Rb2MgPaSe4 [P2/m] by r2SCAN+rVV10 => total magnetic moment per atom 0.00 μ_B/atom
Mg2VNi9 [P4/mmm] by r²SCAN => total magnetic moment per atom 0.19 μ_B/atom
Ba6S5 [C2/m] by r2SCAN+rVV10 => total magnetic moment per atom 0.08 μ_B/atom
LiMn3Br8 [R-3m] by r2SCAN+U+rVV10 => total magnetic moment per atom 1.17 μ_B/atom
Hf2Co6B [Fm-3m] by r²SCAN => total magnetic moment per atom 0.32 μ_B/atom
Na3Rh2US6 [C2/m] by r²SCAN => total magnetic moment per atom 0.00 μ_B/atom
VFe4Rh [F-43m] by r²SCAN => total magnetic moment per atom 1.46 μ_B/atom
PbGd2I2 [P-3m1] by r2SCAN+rVV10 => total magnetic moment per atom 0.00 μ_B/atom